Relaxed structures from a DFT study of In on Al's site at the Al core of the 30° Shockley partial in AlAs (F-43m)

They can include metastable forms and reference structures, such as a clean host or a free molecule. Learned potentials proposed many of the starting structures, and made any amorphous part.

The defect in the dipole's cell (Al287As288In, charge -2), relaxed in r2SCAN:
576
Lattice="21.4726 -19.6914 0.9582 20.3661 19.6914 -0.876 0 0 16.0645" pbc="T T T"
As 12.515 9.413 -0.377
Al 14.852 10.22 -0.251
Al 28.776 10.282 -0.305
As 17.215 6.135 -0.207
As 24.191 6.14 -0.173
Al 19.538 6.951 -0.172
Al 26.502 6.966 -0.227
As 19.52 9.411 -0.184
As 26.474 9.423 -0.228
Al 21.841 10.233 -0.177
As 14.883 12.682 -0.22
Al 24.173 13.522 -0.167
Al 24.256 3.682 -0.118
As 21.853 12.693 -0.139
Al 17.214 13.506 -0.148
As 17.279 15.965 -0.057
As 24.219 15.98 -0.088
Al 15.084 0.403 0.035
Al 19.614 16.802 -0.031
As 12.785 -0.419 0.104
Al 26.9 -2.867 0.224
Al 12.936 -2.866 0.269
As 29.34 -6.959 0.383
As 31.687 -3.606 0.376
Al 10.693 -6.103 0.476
Al 31.67 -6.091 0.477
As 10.634 -3.645 0.484
As 8.399 -6.967 0.606
Al 6.177 -2.875 0.729
Al 34.043 -2.826 0.829
As 6.363 -0.417 0.866
Al 4.069 0.416 0.953
As 41.27 -0.427 1.086
Al 38.985 0.411 1.146
As 34.206 -0.378 1.222
As 4.256 2.878 1.208
Al 6.615 3.677 1.276
As 6.66 6.146 1.371
Al 34.544 3.751 1.478
As 34.586 6.199 1.513
Al 9.007 6.926 1.547
As 32.234 3.027 1.641
Al 11.348 10.259 1.609
As 11.403 2.793 1.666
As 13.698 6.12 1.708
Al 29.949 7.038 1.668
As 29.935 9.479 1.684
Al 13.728 3.647 1.783
Al 27.719 3.693 1.833
As 20.709 6.135 1.842
As 27.662 6.154 1.776
Al 16.028 6.939 1.789
Al 23.025 6.955 1.834
As 16.024 9.403 1.768
As 22.999 9.412 1.827
Al 18.351 10.225 1.822
Al 25.314 10.237 1.79
As 25.312 12.691 1.83
As 30.075 -0.43 1.926
As 18.456 2.86 1.886
As 25.417 2.862 1.896
Al 20.771 3.677 1.9
As 18.373 12.687 1.86
Al 20.698 13.513 1.878
Al 23.084 16.814 1.942
As 16.296 -0.417 2.043
As 23.248 -0.423 2.037
Al 18.592 0.404 2.021
Al 25.547 0.404 2.01
As 20.756 15.973 1.965
Al 11.594 0.352 2.134
As 18.761 -16.816 2.214
Al 21.078 -15.988 2.176
Al 21.137 -6.15 2.249
As 21.078 -3.693 2.175
Al 16.413 -2.871 2.189
Al 23.392 -2.877 2.181
As 21.146 -13.526 2.251
Al 16.528 -12.688 2.308
Al 23.472 -12.708 2.26
As 16.533 -10.234 2.331
As 23.493 -10.246 2.285
Al 18.846 -9.421 2.286
Al 25.822 -9.437 2.327
As 18.823 -6.965 2.264
As 25.812 -6.974 2.296
Al 14.172 -6.147 2.335
As 14.116 -3.697 2.27
As 28.095 -3.692 2.272
Al 30.416 -2.833 2.309
Al 32.207 0.672 2.298
Al 11.886 -9.41 2.445
Al 28.14 -6.152 2.366
As 30.498 -10.281 2.466
As 11.863 -6.96 2.455
As 32.841 -6.95 2.516
Al 7.255 -6.164 2.64
Al 9.563 -2.843 2.604
Al 35.185 -6.163 2.73
As 7.272 -3.724 2.721
As 35.241 -3.701 2.818
Al 37.597 -2.889 2.914
Al 7.494 0.406 2.934
As 2.884 -0.412 2.952
Al 0.588 0.415 3.021
As 37.813 -0.433 3.122
As 9.651 -0.521 3.246
Al 35.513 0.37 3.213
As 7.77 2.858 3.299
As 35.664 2.852 3.444
Al 33.429 7.011 3.534
Al 10.154 3.574 3.603
As 10.174 6.071 3.588
As 12.513 9.409 3.64
Al 31.141 3.833 3.679
As 31.099 6.267 3.665
Al 12.502 6.927 3.691
Al 28.776 10.261 3.712
As 14.951 2.843 3.822
As 28.886 2.864 3.828
As 17.214 6.131 3.81
As 24.189 6.139 3.841
Al 19.537 6.948 3.844
Al 26.499 6.966 3.787
As 19.517 9.407 3.832
As 26.47 9.419 3.788
Al 14.847 10.226 3.763
Al 21.839 10.229 3.839
As 14.873 12.694 3.791
As 21.945 2.858 3.917
Al 17.268 3.672 3.876
Al 24.25 3.681 3.895
As 21.848 12.688 3.878
Al 17.207 13.508 3.869
Al 24.166 13.517 3.852
As 24.205 15.974 3.935
As 19.782 -0.419 4.034
As 26.688 -0.421 4.045
Al 22.078 0.401 4.027
Al 28.991 0.385 3.968
As 17.266 15.969 3.963
Al 19.602 16.805 3.983
As 12.896 -0.443 4.137
Al 15.167 0.389 4.067
As 22.229 -16.812 4.175
Al 17.601 -15.996 4.233
Al 24.566 -15.991 4.182
As 17.6 -3.696 4.195
As 24.576 -3.699 4.211
Al 19.903 -2.874 4.169
Al 26.895 -2.869 4.247
As 17.669 -13.531 4.301
As 24.632 -13.526 4.267
Al 19.986 -12.708 4.265
Al 26.97 -12.717 4.332
As 20.003 -10.246 4.291
As 26.998 -10.246 4.349
Al 15.371 -9.422 4.346
Al 22.324 -9.429 4.289
As 15.349 -6.972 4.328
As 22.308 -6.969 4.265
Al 24.632 -6.157 4.291
Al 17.655 -6.149 4.269
Al 12.977 -2.892 4.301
As 13.061 -10.237 4.425
As 29.345 -6.95 4.399
As 31.704 -3.591 4.384
Al 29.334 -9.431 4.451
Al 10.731 -6.204 4.515
Al 31.675 -6.082 4.489
As 8.406 -6.99 4.626
As 10.708 -3.776 4.551
Al 6.155 -2.872 4.753
Al 34.083 -2.855 4.829
As 6.281 -0.409 4.92
Al 32.277 0.671 4.887
Al 4.009 0.423 4.999
As 41.235 -0.42 5.089
Al 38.936 0.41 5.159
As 4.241 2.882 5.236
As 34.413 -0.445 5.255
Al 6.6 3.682 5.301
As 6.655 6.149 5.396
Al 34.566 3.756 5.472
As 34.592 6.202 5.522
Al 9.004 6.925 5.563
Al 11.346 10.26 5.623
As 11.385 2.758 5.675
As 32.277 3.001 5.657
As 13.69 6.101 5.722
Al 29.946 7.025 5.691
As 29.936 9.463 5.704
Al 13.722 3.623 5.794
Al 27.71 3.691 5.82
As 27.656 6.149 5.787
Al 16.021 6.931 5.802
Al 23.026 6.951 5.85
As 16.018 9.397 5.779
As 22.994 9.407 5.844
Al 18.346 10.219 5.837
Al 25.309 10.224 5.808
As 25.3 12.675 5.847
As 18.467 2.86 5.899
As 25.41 2.861 5.906
Al 20.778 3.678 5.916
As 20.71 6.135 5.858
As 18.367 12.68 5.872
Al 20.691 13.508 5.893
As 30.274 -0.362 5.966
Al 18.645 0.407 6.04
Al 25.522 0.403 6.028
As 20.741 15.967 5.977
Al 23.062 16.809 5.958
As 16.372 -0.429 6.061
As 23.23 -0.425 6.055
Al 11.595 0.311 6.105
As 18.747 -16.817 6.227
Al 21.069 -15.988 6.191
As 21.077 -3.694 6.192
Al 16.45 -2.883 6.206
Al 23.39 -2.879 6.198
As 21.141 -13.525 6.266
Al 16.533 -12.686 6.322
Al 23.468 -12.706 6.275
As 16.533 -10.234 6.347
As 23.493 -10.242 6.3
Al 18.846 -9.42 6.301
Al 25.824 -9.43 6.348
As 18.823 -6.965 6.28
As 25.82 -6.964 6.314
Al 21.137 -6.15 6.265
As 14.164 -3.729 6.285
As 28.121 -3.668 6.285
Al 30.449 -2.794 6.32
Al 14.196 -6.177 6.351
Al 28.151 -6.135 6.383
As 30.496 -10.282 6.483
Al 11.906 -9.478 6.461
As 11.91 -7.051 6.471
As 32.837 -6.949 6.531
Al 9.562 -3.023 6.614
Al 7.244 -6.197 6.652
As 7.238 -3.758 6.737
Al 35.181 -6.165 6.753
As 35.23 -3.702 6.853
Al 37.582 -2.882 6.937
As 2.828 -0.417 6.974
Al 0.551 0.42 7.027
Al 7.348 0.408 7
As 9.535 -0.625 7.231
As 37.773 -0.422 7.162
Al 35.48 0.435 7.282
As 7.773 2.84 7.318
As 35.662 2.895 7.471
Al 10.169 3.569 7.622
As 10.173 6.064 7.602
Al 33.433 6.985 7.557
Al 31.113 3.771 7.662
As 31.108 6.216 7.67
Al 12.502 6.925 7.703
As 12.51 9.407 7.654
Al 28.772 10.252 7.725
As 14.963 2.847 7.831
As 28.849 2.884 7.834
As 17.216 6.135 7.823
Al 26.499 6.953 7.806
As 19.515 9.408 7.848
As 26.469 9.408 7.805
Al 14.847 10.217 7.776
As 14.876 12.681 7.802
Al 29.009 0.432 7.909
As 21.951 2.858 7.936
Al 17.278 3.676 7.886
Al 24.258 3.68 7.914
As 24.188 6.136 7.859
Al 19.538 6.95 7.859
Al 21.836 10.228 7.856
As 21.84 12.686 7.895
Al 17.207 13.503 7.882
Al 24.158 13.51 7.868
As 24.183 15.966 7.948
As 26.711 -0.413 8.03
Al 15.21 0.395 8.042
As 17.267 15.962 7.972
Al 19.598 16.801 7.998
As 12.96 -0.464 8.064
As 19.791 -0.42 8.071
Al 22.083 0.402 8.055
As 22.216 -16.808 8.191
Al 24.553 -15.983 8.205
As 17.611 -3.7 8.224
As 24.58 -3.692 8.226
Al 19.911 -2.875 8.192
Al 17.607 -15.985 8.254
As 17.668 -13.522 8.32
As 24.626 -13.521 8.285
Al 19.985 -12.702 8.283
As 20.003 -10.241 8.308
Al 22.324 -9.425 8.305
As 22.309 -6.965 8.281
Al 17.661 -6.154 8.293
Al 24.634 -6.152 8.307
Al 13.011 -2.918 8.293
Al 26.903 -2.863 8.256
Al 26.968 -12.724 8.359
As 26.996 -10.252 8.369
Al 15.372 -9.433 8.369
As 15.356 -6.982 8.357
As 29.341 -6.953 8.416
As 31.692 -3.6 8.404
As 13.066 -10.265 8.461
Al 29.331 -9.433 8.468
Al 10.753 -6.303 8.5
Al 31.672 -6.088 8.507
As 10.779 -3.899 8.507
As 8.405 -7.003 8.637
Al 6.126 -2.88 8.77
Al 34.051 -2.835 8.855
As 6.179 -0.418 8.974
Al 3.931 0.432 9.022
As 41.244 -0.427 9.101
As 34.246 -0.388 9.244
Al 38.968 0.415 9.155
As 4.234 2.883 9.253
Al 6.611 3.649 9.335
As 6.657 6.124 9.417
Al 34.549 3.75 9.513
As 34.585 6.198 9.558
Al 9.004 6.917 9.581
Al 11.344 10.257 9.639
As 11.44 2.8 9.688
As 32.231 3.043 9.666
As 13.706 6.129 9.735
Al 29.949 7.022 9.689
As 29.939 9.461 9.712
As 9.603 -0.631 9.813
Al 13.759 3.662 9.806
As 27.662 6.144 9.807
Al 16.035 6.946 9.819
As 16.022 9.408 9.798
Al 25.313 10.23 9.821
As 30.063 -0.434 9.945
As 18.464 2.862 9.915
As 25.418 2.86 9.928
Al 20.776 3.678 9.931
Al 27.722 3.683 9.867
As 20.711 6.136 9.874
Al 23.026 6.953 9.867
As 22.997 9.41 9.859
Al 18.349 10.226 9.855
As 18.363 12.686 9.893
As 25.309 12.683 9.857
Al 20.687 13.509 9.912
Al 11.804 0.37 10.039
Al 25.548 0.403 10.035
As 20.731 15.968 9.997
Al 23.052 16.807 9.977
As 16.341 -0.421 10.084
As 23.248 -0.422 10.074
Al 18.625 0.407 10.063
As 18.748 -16.813 10.244
Al 21.065 -15.982 10.21
As 21.08 -3.693 10.215
Al 16.447 -2.877 10.225
Al 23.394 -2.877 10.216
Al 32.213 0.665 10.179
As 21.14 -13.522 10.283
Al 16.528 -12.689 10.346
Al 23.465 -12.704 10.294
As 23.49 -10.242 10.317
Al 18.844 -9.421 10.322
As 18.823 -6.964 10.305
As 25.812 -6.971 10.331
Al 21.138 -6.149 10.285
As 14.16 -3.719 10.308
As 28.097 -3.69 10.305
Al 30.422 -2.836 10.342
As 16.531 -10.235 10.373
Al 25.82 -9.434 10.365
Al 14.192 -6.171 10.369
Al 28.14 -6.15 10.401
As 30.495 -10.288 10.497
Al 11.906 -9.473 10.489
As 11.907 -7.044 10.506
As 32.838 -6.952 10.547
Al 9.596 -3.019 10.461
Al 7.254 -6.181 10.664
As 7.265 -3.737 10.734
Al 35.185 -6.173 10.758
As 35.243 -3.714 10.843
Al 37.596 -2.889 10.948
Al 7.552 0.337 10.934
As 2.782 -0.421 11.001
As 37.841 -0.435 11.144
Al 0.515 0.422 11.061
Al 35.55 0.368 11.245
As 7.832 2.791 11.329
As 35.656 2.852 11.487
Al 10.201 3.572 11.644
As 10.183 6.067 11.615
Al 33.431 7.016 11.587
Al 31.135 3.851 11.719
As 31.097 6.281 11.694
Al 12.509 6.933 11.72
As 12.514 9.413 11.67
Al 28.78 10.259 11.738
As 17.218 6.137 11.841
Al 26.502 6.964 11.819
As 26.473 9.419 11.819
Al 14.848 10.228 11.795
As 14.87 12.694 11.826
As 14.96 2.858 11.851
As 28.888 2.858 11.865
Al 17.278 3.677 11.905
Al 24.252 3.679 11.928
As 24.191 6.138 11.874
Al 19.54 6.951 11.876
As 19.519 9.41 11.864
Al 21.84 10.23 11.872
As 21.847 12.688 11.907
Al 17.204 13.51 11.905
Al 24.166 13.516 11.879
Al 28.971 0.376 12.003
As 21.945 2.858 11.952
As 17.259 15.971 12.002
As 24.204 15.972 11.952
Al 19.595 16.805 12.024
As 12.878 -0.435 12.116
As 19.776 -0.416 12.091
As 26.672 -0.426 12.071
Al 15.152 0.403 12.062
Al 22.076 0.402 12.069
As 22.212 -16.808 12.208
Al 24.551 -15.983 12.222
As 17.599 -3.689 12.248
As 24.573 -3.7 12.245
Al 19.904 -2.871 12.211
Al 17.593 -15.996 12.27
As 17.669 -13.53 12.338
As 24.625 -13.521 12.301
Al 19.984 -12.707 12.301
As 20.002 -10.246 12.327
Al 22.322 -9.429 12.323
As 22.307 -6.97 12.3
Al 24.629 -6.158 12.324
Al 17.655 -6.144 12.313
Al 12.979 -2.891 12.297
Al 26.893 -2.874 12.281
Al 26.969 -12.727 12.372
As 26.997 -10.255 12.383
Al 15.371 -9.415 12.391
As 15.347 -6.963 12.382
As 29.345 -6.955 12.431
As 31.707 -3.588 12.424
As 13.062 -10.232 12.497
Al 29.333 -9.436 12.483
Al 10.733 -6.204 12.501
Al 31.674 -6.082 12.522
As 10.716 -3.773 12.49
As 8.41 -6.99 12.649
Al 6.151 -2.864 12.776
In 32.296 0.639 12.835
Al 34.104 -2.889 12.87
As 6.241 -0.405 12.902
Al 3.977 0.424 12.989
As 41.221 -0.422 13.15
Al 38.925 0.407 13.211
As 34.574 -0.524 13.295
As 4.251 2.878 13.256
Al 6.632 3.634 13.331
As 6.665 6.115 13.42
Al 34.575 3.78 13.521
As 34.606 6.223 13.569
Al 9.007 6.917 13.592
As 11.435 2.807 13.715
As 32.277 3.105 13.714
Al 29.949 7.039 13.727
As 29.936 9.481 13.74
Al 11.345 10.256 13.655
As 9.462 -0.552 13.785
Al 13.748 3.664 13.828
As 13.706 6.132 13.753
As 27.661 6.156 13.821
Al 16.035 6.948 13.834
As 16.026 9.41 13.813
Al 25.314 10.234 13.838
As 18.458 2.862 13.935
As 25.412 2.863 13.94
Al 27.713 3.694 13.855
As 20.711 6.135 13.891
Al 23.027 6.953 13.882
As 22.999 9.41 13.875
Al 18.353 10.227 13.869
As 18.373 12.688 13.905
As 25.31 12.687 13.872
Al 20.699 13.513 13.925
As 30.175 -0.412 14.023
Al 20.773 3.676 13.951
As 20.756 15.972 14.009
Al 23.083 16.812 13.987
As 16.289 -0.411 14.11
As 23.23 -0.424 14.093
Al 11.639 0.356 14.092
Al 18.591 0.406 14.081
Al 25.523 0.404 14.065
Al 21.062 -15.989 14.228
As 21.076 -3.692 14.231
Al 16.417 -2.866 14.244
Al 23.389 -2.878 14.233
As 18.741 -16.819 14.262
As 21.139 -13.527 14.301
Al 23.465 -12.708 14.312
As 23.49 -10.246 14.334
Al 18.85 -9.414 14.338
As 18.824 -6.96 14.32
As 25.813 -6.973 14.345
Al 21.137 -6.148 14.301
As 14.12 -3.688 14.329
As 28.105 -3.692 14.319
Al 16.542 -12.672 14.36
As 16.538 -10.222 14.387
Al 25.82 -9.436 14.377
Al 28.142 -6.152 14.415
Al 14.172 -6.141 14.389
Al 30.429 -2.822 14.362
As 30.496 -10.289 14.513
Al 11.888 -9.409 14.511
As 11.865 -6.959 14.53
Al 9.547 -2.853 14.479
As 32.835 -6.953 14.564
Al 7.252 -6.17 14.674
As 7.266 -3.734 14.744
Al 35.181 -6.178 14.797
As 35.231 -3.722 14.907
Al 7.55 0.375 14.911
Al 37.578 -2.882 14.98
As 2.867 -0.416 15.011
Al 0.578 0.416 15.073
As 37.783 -0.423 15.227
Al 35.489 0.432 15.35
As 7.811 2.823 15.355
As 35.665 2.892 15.509
As 10.18 6.077 15.635
Al 33.426 7.014 15.592
Al 10.182 3.585 15.654
Al 31.105 3.794 15.723
As 31.104 6.24 15.716
Al 12.508 6.933 15.739
As 14.948 2.858 15.872
As 28.847 2.888 15.871
Al 17.268 3.674 15.925
Al 28.994 0.435 15.971
As 21.948 2.859 15.97
As 19.769 -0.417 16.098
As 26.701 -0.416 16.074
Al 22.069 0.402 16.087
As 22.227 -16.811 16.219
Al 24.565 -15.991 16.228
Al 19.896 -2.872 16.224
Al 17.609 -15.988 16.292
As 24.631 -13.527 16.315
Al 19.989 -12.705 16.318
As 20.007 -10.244 16.341
Al 22.326 -9.427 16.339
As 22.31 -6.968 16.314
Al 24.633 -6.155 16.338
Al 17.649 -6.145 16.324
As 17.59 -3.69 16.255
As 24.579 -3.696 16.258
As 17.674 -13.524 16.354
Al 26.973 -12.727 16.374
As 26.997 -10.255 16.393
Al 15.366 -9.413 16.401
As 15.34 -6.961 16.387
As 13.054 -10.227 16.495
Al 29.332 -9.438 16.498
